First-principles data

- Cu$_{2}$HgSiTe$_{3}$Se (11$\bar{1}$) [Cm, monoclinic], outermost layer a half layer of Hg, subsurface Te, from the bulk band edges: r2SCAN+rVV10 VBM depth below vacuum 4.45 eV
- tetragonal strontium molybdate (112), outermost layer O, subsurface O, from the bulk band edges: r²SCAN VBM depth below vacuum 7.56 eV
- silver copper indium sulfide AgCuIn$_{2}$S$_{4}$ [I$\bar{4}$2m, tetragonal], (103) surface, outermost layer a half layer of Ag, subsurface S, from the bulk band edges: HSE06 VBM depth below vacuum 5.91 eV
- zinc-blende gallium antimonide, migration of the Br interstitial, charge state -1: RPA+ on r2SCAN's orbitals (remark: In r2SCAN, at the highest saddle, a mostly filled level lies 0.26 eV above the host's conduction edge, so with that method's gap the defect may not hold this charge there; not checked against measurements) ΔE$_{m}$ for three-dimensional migration 0.85 eV